{"formula": "tetragonal Ba₂AuIn₃Sn₄", "sg": "P4̄m2, no. 115", "xc": "DFT (r2SCAN)", "real part of the relative permittivity at 633 nm": -3.5, "Im(ε) at 633 nm": 23}
{"formula": "orthorhombic Pd₆Ag₅Zn", "sg": "Cmmm, no. 65", "xc": "DFT (r2SCAN)", "real part of the relative permittivity at 633 nm": -4.5, "Im(ε) at 633 nm": 18}
{"formula": "cubic ZrPtZnIn", "sg": "F4̄3m, no. 216", "xc": "DFT (r2SCAN)", "real part of the relative permittivity at 633 nm": 3.9, "Im(ε) at 633 nm": 15}
{"formula": "orthorhombic LaMgAg₂", "sg": "Amm2, no. 38", "xc": "DFT (r2SCAN)", "real part of the relative permittivity at 633 nm": -8.9, "Im(ε) at 633 nm": 13}